HSE06 on r2SCAN geometries run on amorphous In-Zn-O with In:Zn = 5:1, In atom (with a share of the trapped electrons; neighbours O at 2.05, 2.24, 2.27 and 2.31 Å; nearest metal In at 3.12 Å; 1.84 Å from the defect) at an O vacancy (charge 0; the missing O was bonded to 3 In and 1 Zn; nearest metals In at 1.8 Å, Zn at 2.4 Å, In at 2.6 Å, In at 2.7 Å and In at 3.0 Å) (remark: such values missed their lab check, which had only other elements; a learned potential made the glass; it may ionize in a larger cell) finished: ¹¹⁵In quadrupole coupling C_Q (eQV_zz/h) = -205 MHz, electric field gradient asymmetry parameter = 0.70
transition-state theory on r2SCAN+rVV10 run on amorphous Si3N4 with 4.3 NH2 and 4.3 NH per nm², reaction [CH3O3S]* + MoCl5 → Cl* + [CH3O3S]MoCl4 at a full inhibitor layer of methanesulfonic acid (bound by MeSO3H + NH2* → CH3SO3* + NH3; 3.4 per nm²), less one molecule per cell,, 1.16 nm² cell, gas at 10 Pa (remark: not checked against measurements; from a constrained structure, not a true saddle; its edge-sharing tetrahedra may be unusually reactive; one patch of a glass that a learned potential made; the slab has a lower form; with estimated vibrations) finished: base-10 logarithm of the per-site net rate in s⁻¹ at 250 °C, assuming no competing reactions = -21.6, base-10 logarithm of the per-site net rate in s⁻¹ at 400 °C, assuming no competing reactions = -17.2, base-10 logarithm of the per-site net rate in s⁻¹ at 550 °C, assuming no competing reactions = -14.4
DFT-HSE06 run on HfZrO4 (HZO) in No. 2, interstitial W (W_i), ordered alloy, chemical potentials referenced to the elemental phases (remark: a lower state may be missing; a hybrid suits this metal reservoir poorly; not checked against measurements) finished: defect formation enthalpy with the Fermi energy at midgap = 3.98 eV, q minimizing the formation energy E_f(q) at E_F = E_g/2 above the VBM = 3 e, formation energy at the VBM for charge state +5 = -8.49 eV, formation energy at the VBM for charge state +4 = -6.61 eV, formation energy at the VBM for charge state +3 = -4.20 eV, formation energy at the VBM for charge state +2 = -1.03 eV
DFT-r2SCAN run on HfCuSi2 in No. 129, structure optimized with r2SCAN finished: mean Fermi velocity v_F = 6.24 ×10⁵ m/s
harmonic transition-state theory on RPBE//rev-vdW-DF2 run on the reaction CCHC(C)CHCHCC* → CCHCHC(C)CHC* + C* on Ru(0001) finished: decadic logarithm of the forward rate coefficient in s⁻¹ at 200 °C = 5.4, decadic logarithm of the forward rate coefficient in s⁻¹ at 300 °C = 6.7, decadic logarithm of the forward rate coefficient in s⁻¹ at 400 °C = 7.7, log10(k_rev/s⁻¹) at 300 °C, per site at unit coverages = 1.6
CCSD(T)//PBE0-D3(BJ) run on the gas-phase reaction AsBr3 + NH3 → AsBr2(NH2) + HBr (remark: not checked against measurements; the saddle lies below the separated products; the barrier from the reactants' complex may be much higher) finished: enthalpy of activation at 298 K (one step, relative to separated reactants) = 36.9 kJ/mol
HSE06 on r2SCAN geometries run on amorphous indium gallium zinc oxide with an atomic ratio of In:Ga:Zn = 3:1:2, Zn atom (bonded to 4 O and 1 H; to 4 O without the defect; 1.72 Å from the defect) at interstitial H (charge -1; as H on metal; nearest metals Zn at 1.7 Å, Zn at 1.7 Å, In at 3.0 Å, In at 3.2 Å and Ga at 3.3 Å) (remark: such values missed their lab check; a learned potential made the glass; the structure isn't a minimum in HSE06; usually not the lowest form at this charge; includes a lasting rearrangement of the glass) finished: QCC C_Q for Zn-67 = 14.5 MHz
r2SCAN+rVV10//rev-vdW-DF2 run on bond-breaking step that turns adsorbed CH3N(CH3)CH2CN(CH)CH3 into adsorbed CH3N(CH2)CH2CN(CH)CH3 plus hydrogen adatom on Al/Co-terminated CoAl(110) (remark: the same calculation in rev-vdW-DF2 missed its lab check; the slab's lower magnetic state isn't used) finished: reaction barrier measured from the adsorbed reactant = 0.55 eV
ωB97M-V//ωB97X-D3(BJ) run on the gas-phase ion-pair formation e⁻ + GeHF → GeH⁺ + F⁻ + e⁻ (remark: not checked against measurements) finished: thermodynamic threshold (T = 0 K) = 9.62 eV
HSE06 (relaxed in HSE06) run on interstitial N2 in amorphous InGaZnO_x (In:Ga:Zn = 3:2:1), adjacent to a void, where the charge 0 state is an N2 molecule with no metal bound to either N, Fermi energy at the conduction band edge, relative to gaseous N2 (remark: a learned potential made the glass; not checked against measurements; without dispersion; one site in one model) finished: defect formation energy E^f[X^q] for q = 0 = 1.64 eV
ωB97M-V//r2SCAN+rVV10 run on bare amorphous HfO2, etch step *HfBr + HBr(g) → *HfBr-Br + H (on 1 O) (HBr splitting its H-Br bond; once the site has reacted with 1 HBr), 1.19 nm² cell (remark: not checked against measurements; a barrierless path may exist; a lower path may exist; one patch of a glass that a learned potential made) finished: barrier height measured from the adsorbed state = 0.85 eV, TS energy relative to separated reactants = 0.18 eV
LAK run on YAl2Ge2 in P-3m1, r2SCAN structure finished: mean Fermi velocity v_F = 8.30 ×10⁵ m/s
CCSD(T)//ωB97X-D3(BJ) run on the gas-phase dissociative electron attachment e⁻ + MoCpMe → MoMe⁻ + Cp (remark: not checked against measurements; some of this molecule's thresholds have a large triples correction) finished: thermodynamic threshold (T = 0 K) = 2.85 eV
DD-PBE0 run on amorphous InGaZnO4 (quenching rate = 270 K/ps) with one O atom replaced by N, O site with Ga–O = 1.88 Å, In–O = 2.08, 2.36 Å and Zn–O = 2.28 Å before defect formation (remark: a learned potential made the glass; not checked against measurements, and a related check on crystals missed; a single hole may be bound too weakly; one site in one model; includes a lasting rearrangement of the glass) finished: donor ionization energy (+/0) = 1.68 eV, charge-state transition level (+/0) referenced to the VBM = 1.89 eV
DFT-HSE06 run on S-site B in free-standing 1T-HfS2 single layer (remark: such sites, shapes and spins missed their lab check) finished: M_tot (spin only, q = +2) = 1 μB, minimum B–S distance for defect charge +2 = 1.89 angstrom, Bader charge of the B atom in charge state +2 = 0.07 e, M_tot (spin only, q = +1) = 0.0 μB, minimum B–S distance for defect charge +1 = 1.94 angstrom, Bader charge of the B atom in charge state +1 = -0.27 e
harmonic transition-state theory on rev-vdW-DF2 run on the reaction SiH4* + Cl* → SiH3* + HCl* on Ni-terminated δ-Ni2Si(100) (axes b < a < c) (remark: this method missed its lab check on barriers) finished: log₁₀(k_1/s⁻¹), forward step, per site with θ = 1 for each adsorbed reactant, T = 200 °C = 2.9, log₁₀(k_1/s⁻¹), forward step, per site with θ = 1 for each adsorbed reactant, T = 300 °C = 4.7, log₁₀(k_1/s⁻¹), forward step, per site with θ = 1 for each adsorbed reactant, T = 400 °C = 6.0, log10(k_rev/s⁻¹) at 300 °C, per site at unit coverages = 9.5
r2SCAN+rVV10//rev-vdW-DF2 run on loss of one F atom from adsorbed BHF to the W(110) surface, leaving BH* and F* (remark: not checked against measurements) finished: reaction energy for separately adsorbed reactants and products = 0.08 eV
r2SCAN-D4//ωB97X-D3(BJ) run on vapor-phase Ni(CO)3(PH3) splitting into neutral Ni(CO)3 and PH3 fragments (remark: not checked against measurements) finished: BDE(0 K) = 1.13 eV
r2SCAN-D4//ωB97X-D3(BJ) run on gas-phase reaction Ru(C2H5)Cp(CO)2 + cyclo[OSiH2OSiH2] → Ru(OSiH2OSiH2CH2CH3)Cp(CO)2, second reactant: a molecular model of a siloxane ring of two Si; surface modeled: silica (remark: not checked against measurements; part of the path wasn't followed, so the barrier may be higher) finished: singlet TS enthalpy relative to isolated reactants (T = 298 K) = 184.4 kJ/mol
ωB97M-V/SMD//B3LYP-D4 run on the aqueous cleavage of the Si-O bond of Si(OH)F2-OSiH3 (a cluster model of SiO2) by F⁻ with NH4⁺, 3 further explicit waters, etchant at 1 mol/L, its parts already together, associative path (remark: this method missed its lab check) finished: reactant-complex free energy at 25 °C, referenced to the free reactants = 10.3 kJ/mol, ΔG of TS1 for Si-F bond formation at 25 °C with respect to the separate reactants = 13.5 kJ/mol, relative free energy ΔG of the adduct IM1 at 25 °C (separated reactants taken as zero) = -13.8 kJ/mol, ΔG of TS2 vs. separated reactants (Si–O formation, 25 °C) = 15.7 kJ/mol, ΔG(separated reactants → adduct Int2) at 25 °C = 8.5 kJ/mol, free energy of the third transition state (3 hydrogen transfers) relative to the isolated reactants at 25 °C = 46.2 kJ/mol
rev-vdW-DF2//r2SCAN+rVV10 run on tricarbonyl(1,3-cyclohexadiene)ruthenium adsorbed on 4H-SiC(0001), with one OH on each top Si atom, non-dissociative adsorption, θ = 1.02 nm⁻² (remark: not checked against measurements; an idealized termination) finished: electronic adsorption energy ΔE_ads, exothermic negative = -0.50 eV
DFT-HSE06 run on In3AlAs4 in P-43m, Ti on In's site, an ordered alloy (remark: spin-orbit coupling matters here, and is left out; less sure for a partly filled d or f shell; this method missed its lab check) finished: charge-state transition level (+/0) referenced to the VBM = 0.37 eV, donor ionization energy (+/0) = 0.66 eV
r2SCAN+rVV10 run on Cu/Ir(100) (single adatom) (remark: this method missed its lab check on barriers) finished: lowest hopping diffusion barrier = 0.722 eV
harmonic transition-state theory on r2SCAN+rVV10//rev-vdW-DF2 run on the reaction MoO(CH2CHCHCH2)* → Mo(CH2CHCHCH2)* + O* on Mo(110) (remark: the same calculation in rev-vdW-DF2 missed its lab check on barriers; close to its periodic image, so may depend on the cell's size; no saddle was found on the path) finished: decadic logarithm of the forward rate coefficient in s⁻¹ at 200 °C = 5.7, decadic logarithm of the forward rate coefficient in s⁻¹ at 300 °C = 7.2, decadic logarithm of the forward rate coefficient in s⁻¹ at 400 °C = 8.3
DFT-r2SCAN run on amorphous In-Ga-Zn oxide (In:Ga:Zn = 3:1:1), O atom (bonded to 2 In, 1 Ga and 1 Zn; 2.73 Å from the defect) at an O vacancy (charge +2; the missing O was bonded to 1 In and 2 Ga; nearest metals Ga at 2.0 Å, In at 2.1 Å, Ga at 2.3 Å, Zn at 2.7 Å and In at 3.4 Å) (remark: not checked against measurements; a learned potential made the glass; without the cell's charged background, about 0.2 eV higher per unit of positive charge; with the core hole its sign may differ) finished: initial-state O 1s core-level shift (CLS) from the mean O binding energy in the defect-free film = 0.03 eV, initial-state chemical shift of the O 1s XPS binding energy from the same atom's defect-free value = 0.23 eV
RPBE on rescaled r2SCAN geometries run on NbP (niobium phosphide) in No. 109, freestanding 0.66 nm (112) film, Nb-terminated upper face, dissimilar lower face, 6 atomic layers (remark: functionals differ widely on its moments) finished: highest atom-resolved magnetic moment = 0.41 μB, lowest signed atom-resolved magnetic moment (positive along the largest moment) = -0.01 μB, net total of the atom-resolved magnetic moments (12-atom cell) = 1.20 μB
rev-vdW-DF2//r2SCAN+rVV10 run on Cu2O(100) with a bridging OH density of 5.6 nm⁻², as a model of the native oxide on Cu, reaction O-H* + MoCl5 → O-MoCl4* + HCl at a full inhibitor layer of butanethiol (bound by BuSH + OH* → C4H9S* + H2O; 5.6 per nm²), less one molecule per cell,, 1.43 nm² of surface per supercell (remark: not checked against measurements) finished: TS energy relative to separated reactants = 0.08 eV, barrier height measured from the adsorbed state = 1.01 eV, change in transition-state energy due to the inhibitor (inhibited − uninhibited, most favorable site on each) = 1.57 eV, reaction energy with the products still adsorbed, referenced to the separated reactants = -0.25 eV, ΔE_rxn (separated reactants → separated products) = -0.49 eV
RPBE//PBE0-D3(BJ) run on gas-phase reaction SiHBr3 → SiBr2 + HBr (remark: the same calculation in ωB97M-V missed its lab check on main-group barriers) finished: ΔH‡_298 (single step) = 204.0 kJ/mol
DFT-r2SCAN run on Lu-doped monoclinic Hf0.5Zr0.5O2 (P21/c) with Lu on 6.25% of cation sites and charge-compensating vacancies on 1.56% of O sites, in-plane lattice fixed to the polar phase's (001) plane at 0% biaxial strain, most stable orientation of this phase, one Hf15Zr15Lu2O63 special quasirandom structure (remark: not checked against measurements) finished: minimum pseudocubic lattice parameter = 5.062 angstrom, intermediate pseudocubic lattice constant = 5.272 angstrom, long-axis lattice parameter of the pseudocubic cell = 5.310 angstrom
DFT-PBEsol run on amorphous SiO2 with 4.1 × 10¹⁴ F atoms/cm², band of the symmetric Si-F stretch of F bonded to Si (one mode per cell), computational cell 1.5 nm² in area (remark: such values missed their lab check in r2SCAN+rVV10; one small patch, and a learned potential made the glass) finished: harmonic wavenumber = 889 cm⁻¹
r2SCAN + Kubo-Greenwood on PBEsol geometries run on TaC (tantalum monocarbide) in No. 225, chlorine atoms randomly occupying carbon lattice sites, concentration 24% on the carbon sublattice, 12.0 per 100 sites overall, frozen ions, orientationally averaged (remark: not checked against measurements; the lattice partly rebuilt itself on relaxing; a cell changed shape, which a film might not allow; not fully relaxed) finished: residual resistivity ρ_0 = 149 micro-ohm cm, ratio of residual resistivity ρ_0 to defect content = 12 μΩ cm per % of sites
CCSD(T)//PBE0-D3(BJ) run on the gas-phase reaction In(MeCp)3 → In(MeCp)2 + MeCp (remark: not checked against measurements; a species has a lower, rearranged form) finished: bond dissociation enthalpy at 298 K = 204.1 kJ/mol